Simulation summary

DFT-r2SCAN run on CuScSi₂O₆ [R32, No. 155] finished: enthalpy of formation = -2.51 eV/atom
DFT-HSE06 run on Nb₃VCN₂ [Immm, No. 71] finished: cell volume per atom = 11.3 A^3/atom
DFT-HSE06 run on Pb₃Si [Pmma, No. 51] (remark: without LO-TO splitting) finished: top zone-centre optical mode = 280 cm^-1
DFT (LDA) run on V₃Mo₂ [R3̄m, No. 166], -2.25% uniaxial strain along [0001] finished: cell volume per atom = 13.4 A^3/atom
DFT-r2SCAN run on MnAlF₅ [Immm, No. 71], +2.4% biaxial strain in the (100) plane, other dimensions held finished: lowest Γ-point phonon frequency excluding acoustic modes (imaginary reported as negative) = 85.24 cm^-1
OFR2 run on SnPb₂CGe₂ [I4̄m2, No. 119], +1.8% shear strain between [001] and [110] finished: calculated VBM–CBM gap = 0.00 eV
DFT-r2SCAN run on YScCd [I4mm] (remark: doubtful) finished: resistivity ρ at 300 K = 132.0 uOhm cm
DFT-r2SCAN run on SrLaGa₄ [I4̄m2, No. 119] finished: density of states within about 0.2 eV of the Fermi energy = 0.669 states/eV per atom, orientationally averaged unscreened plasma frequency = 3.426 eV, free-carrier plasma energy in the ab plane = 3.597 eV, Drude plasma frequency for light polarized along c = 3.054 eV, directionally averaged resistivity–mean free path product = 18.73 10⁻¹⁶ Ω m², bulk resistivity × MFP, basal plane = 16.31 10⁻¹⁶ Ω m²